Simulation summary

formula; system; functional; remark; ⁷¹Ga C_Q [MHz]
amorphous InGaZnO4 (a-InGaZnO4); "Ga atom (bonded to 4 O; 2.87 Å from the defect) at interstitial H (charge -1; as H on metal; nearest metals In at 1.7 Å, Ga at 1.9 Å, Ga at 2.9 Å, In at 3.4 Å and In at 3.5 Å)"; HSE06 on r²SCAN geometries; "such values missed their lab check; a learned potential made the glass; usually not the lowest form at this charge"; 19.3